Calculated properties

rev-vdW-DF2//r2SCAN+rVV10 gives the reaction Hf(NO3)4 → HfN3O9* + NO3* (in which further bonds part too) on TiN (100), bare (in-plane cell area 1.16 nm²) (remark: not checked against measurements; other bonds change too) a reaction energy before product desorption, relative to the separated reactants of -7.07 eV. optB88-vdW//rev-vdW-DF2 gives the conversion of adsorbed CH3C(O)CHCHC(CC)CC and adsorbed oxygen into adsorbed CH2C(O)CHCHC(CC)CC and adsorbed OH on Ru(10-11) (remark: not checked against measurements) a reaction energy for separately adsorbed reactants and products of 0.09 eV. HSE06-D3(BJ)//r2SCAN+rVV10 gives the reaction Ru(CO)3(tmm·H)* + H2 → Ru(CO)2(tmm·H)(H2)* + CO on amorphous SiO2 (4.1 OH per nm²) with Ru(tmm)(CO)3 chemisorbed as O-Ru(CO)3(tmm·H)* via H transfer from O-H* to the tmm ligand (in-plane cell area 1.45 nm²) (remark: not checked against measurements; one patch of a glass that a learned potential made; the slab has a lower form) a reaction energy before product desorption, relative to the separated reactants of 0.76 eV, a reaction energy including product desorption, relative to the separated reactants of 0.95 eV and a desorption energy E_des of the gas-phase product of 0.19 eV. r2SCAN+rVV10 predicts that the reaction Si-Si + H2 → Si-H + H-Si of one molecule with one Si-Si bond in a-Si:H with 10 at.% H (H12Si108 model) (lowest identified by screening such bonds) (remark: this method missed its lab check on reaction energies; a learned potential made the glass; some cells of the glass have a lower form) has a reaction energy relative to the gas-phase molecule and the pristine glass (negative = exothermic) of -1.30 eV.